Simulation summary

compound  symmetry  functional  imaginary part of the film's refractive index at 193 nm  refractive index n of the film at 193 nm  thickness giving an optical density (OD) of 3 at a wavelength of 193 nm [nm]
Fe4Zn  I4/m, tetragonal  r2SCAN, with independent particles  1.44  1.72  75